1. hexagonal Sr2Mg12Pt7 in P-6: r2SCAN incompressibility 75 GPa
2. rhombohedral La2H4Se in R-3m: r2SCAN incompressibility 72 GPa
3. Co2Si-type Ni2Ge: LDA incompressibility 211 GPa
4. Tm4GaS3 in I4/mmm: r²SCAN+rVV10 incompressibility 94 GPa
5. cubic ZrAuIn in F-43m: r²SCAN+rVV10 incompressibility 123 GPa
6. η-carbide-type Zr3Zn3O: PBEsol incompressibility 138 GPa
7. Cs4CaI6 in R-3c: r²SCAN+rVV10 incompressibility 12 GPa
8. rhombohedral Dy2PdZn16 in R3m: r2SCAN incompressibility 100 GPa
9. trigonal YCuZnAs2 in P3m1: r²SCAN+rVV10 incompressibility 90 GPa
10. CoTi2Se4 in C2/m: r2SCAN incompressibility 71 GPa
11. orthorhombic La2CuSi3 in Fmmm: r2SCAN incompressibility 94 GPa
12. PdPtSi2 in P21/m: r2SCAN incompressibility 175 GPa
13. orthorhombic BaNiAl4 in Cmcm: r2SCAN incompressibility 60 GPa
14. orthorhombic BaB2Se6 in Cmce: r2SCAN incompressibility 25 GPa
15. monoclinic Dy5Cd in C2/m: r2SCAN incompressibility 42 GPa
16. rhombohedral YAg3Te3 in R-3: r2SCAN incompressibility 40 GPa
17. orthorhombic Ti3NbIr2 in Pmmm: r2SCAN incompressibility 201 GPa
18. NbIr in P4/mmm: r2SCAN incompressibility 276 GPa [measured: bulk modulus = 301 GPa (CuAu type)]
19. triclinic Ta11O2 in P1: r2SCAN incompressibility 226 GPa
20. cubic Nb3Be3B in Fd-3m: r2SCAN incompressibility 165 GPa
21. monoclinic ordered RuSe0.5S1.5 in P21: r2SCAN incompressibility 172 GPa
22. tetragonal La3Si in P42/n: PBEsol incompressibility 46 GPa
23. tetragonal LaFeGe3 in I4mm: r2SCAN incompressibility 85 GPa
24. K3CdB5O10 in P21/c: r2SCAN incompressibility 27 GPa